Calculations on monoclinic (P21/c) Hf0.5Zr0.5O2 with Ca on 3.12% of the cation sites and compensating vacancies on 1.56% of the O sites (clamped to the polar phase's (111) plane at +3% biaxial strain, in its own lowest orientation, one quasi-random Zr16Hf15CaO63 cell) with r2SCAN+rVV10 yield an effective CN of O of 3.4 and an average bond length of O of 2.135 Å.